Calculated properties

Task: estimate the rSCAN result for barium lead titanium oxide (BaPbTi₂O₆) in R3m, rhombohedral (remark: doubtful: it includes the strain energy of another functional's geometry).
Answer: energy of mixing from BaTiO3 and PbTiO3 in the R3m structure 2.633 meV/atom